Calculated properties

Pd2NiTe6 (10-10) surface in P-31m, slab thickness = 11.9 Å by r2SCAN+rVV10 => electron work function 4.78 eV
ordered In0.6Al0.4P0.2As0.8 (1 0 0) surface in Imm2, slab thickness = 8.3 Å by hybrid DFT (HSE06) => surface formation energy 0.64 J/m^2
CsK2Br3 in P-3m1, neutral missing Br atom (v(Br)) (next to 3 Cs and 3 K), 24 atoms/cell by DFT (LDA) (remark: doubtful: the moment doesn't fit the electron count, so bands are partly filled on this k-mesh) => net spin magnetization integrated over the cell 0.890 Bohr magnetons, max. atomic spin moment m_s 0.011 Bohr magnetons
Nb2WMo6 (1 0 0) surface in C2/m, slab thickness = 6.1 Å by hybrid DFT (HSE06) => calculated VBM–CBM gap 0.00 eV
Al8PAs5Sb2 in Cm, neutral Al vacancy (site 4 of 8), 32-atom cell by DFT (r2SCAN) => mean outward displacement of first-shell atoms from the defect site -0.219 Å, largest host-atom relaxation distance 0.645 Å
Mg6TiO8 in Fm-3m, substitutional Ga impurity at the Mg site (Ga(Mg)), 16.7% Ga substitution by WC (remark: doubtful: a missing or small moment may come from starting with too little spin, or none) => net spin magnetization integrated over the cell 0.000 Bohr magnetons, max. atomic spin moment m_s 0.000 Bohr magnetons
K2TiNbO6 in P4mm by hybrid DFT (HSE06) => electronic density of states near the Fermi level (within about 0.4 eV) 0.214 states/eV per atom, spin polarization near the Fermi level -57.84 %, max. atomic spin moment m_s 0.477 Bohr magnetons
Pd7Cu4Ga in P-3m1, (10-10) surface, 7.3 Å film by r2SCAN+rVV10 (remark: doubtful) => electronic density of states near the Fermi level (within about 0.2 eV) 0.485 states/eV per atom